a free-standing (0001) film of 7 cation layers cut from α (corundum, R-3c) Al2O3, indexed on a 4.8 × 4.8 × 13.0 Å cell, 2×2 cell, bare, doped with 1 Sc for Al per 78 Å² cell, dopants in the second cation layer
functional: r²SCAN on r²SCAN+rVV10 geometries
remark: not checked against measurements
solution energy (taking up bixbyite Sc2O3 and giving off corundum): 0.970 eV per Sc
dopant-induced shift in the vacuum-level step ΔE_vac (dopant side minus far side): -0.11 eV

SiO₂-covered GaN(11̄00), Si atom (bonded to 4 O at 1.57 to 1.82 Å; 2.7 Å from the defect's centre; 5.3 Å into the amorphous SiO2 from the interface) at an O vacancy (charge +2; 4.3 Å into the amorphous SiO2 from the interface) in a stack
functional: HSE06 ΔSCF
remark: atoms' shifts narrowly missed their lab check; one small model of the interface; the frozen core made Si's shifts 12% too large in test molecules; not converged with the cell's size
Si 2p CLS vs. mean BE inside defect-free a-SiO₂: 2.19 eV